* clean TiN (100) facet, reaction Mo(cht)(CO)3 → Mo(cht)(CO)2* + CO* (Mo(cht)(CO)3 = tricarbonyl(cycloheptatriene)molybdenum) at a full inhibitor layer of acetylacetone (enol) (bound by Hacac → C5H7O2* + ½ H2; 3.4 per nm²), 1.78 nm² slab cell, gas phase at 10 Pa: transition-state theory on rev-vdW-DF2//r2SCAN+rVV10 (remark: not checked against measurements; from a constrained structure, not a true saddle; its electronic state is in doubt; with estimated vibrations) activation energy of the reaction from the adsorbed state, from the local Arrhenius slope at 250 °C 4.50 eV, log k (base 10, k in s⁻¹) for the surface reaction from the adsorbed state at 250 °C -32.6
* OH-terminated amorphous HfO$_2$ (6.7 OH nm⁻²), reaction [C6H5N]H* + Y(MeCp)3 → [C6H5N]Y(MeCp)2* + MeCpH (Y(MeCp)3 = tris(methylcyclopentadienyl)yttrium) at a full inhibitor layer of aniline (bound by aniline + OH* → C6H6N* + H2O; 4.2 per nm²), less one molecule per cell,, surface cell area 1.19 nm²: HSE06-D3(BJ)//r2SCAN+rVV10 (remark: not checked against measurements; one patch of a glass that a learned potential made) adsorbed-product state energy with respect to the isolated reactants 0.46 eV
* amorphous SiO2 with 4.1 OH per nm², H2 adsorbed on a full inhibitor layer of CF3COOH (bound by CF3COOH + OH* → C2O2F3* + H2O; 3.4 per nm²), 1.45 nm² cell, gas at 10 Pa: transition-state theory on rev-vdW-DF2//r2SCAN+rVV10 (remark: r2SCAN+rVV10 missed its lab check on layers' densities and losses; one patch of a glass that a learned potential made; the slab has a lower form) log10 of the equilibrium fractional coverage by the intact molecule at 250 °C, ignoring reactions -7.3
* bare (0001) face of ruthenium, tris(acetylacetonato)ruthenium adsorbed on a full inhibitor layer of butanethiol (bound by BuSH → C4H9S* + ½ H2; 5.7 per nm²), surface cell area 1.57 nm²: transition-state theory on rev-vdW-DF2//r2SCAN+rVV10 (remark: not checked against measurements; with estimated vibrations) log10[k$_{des}$,mol (s⁻¹)] at 150 °C 12.6
* bare (110) face of tungsten, reaction AlMe3 → C3H8Al* + H* (by C-H scission; AlMe3 = trimethylaluminium) at a full inhibitor layer of butanethiol (bound by BuSH → C4H9S* + ½ H2; 6.1 per nm²), less one molecule per cell,, surface cell area 1.48 nm²: r2SCAN+rVV10 (remark: the inhibitors move aside, over an unknown barrier; the reference layer relaxed to a lower form) r‡(C–H) for the reacting atoms 1.57 Å, r‡(H–W) for the reacting atoms 1.91 Å, r‡(C–W) for the reacting atoms 2.21 Å